DFT results

Formula	Space group	Method	B_0 [GPa]
TiRuGe	P4/nmm	PET-MAD-S 1.6 (machine-learned potential)	151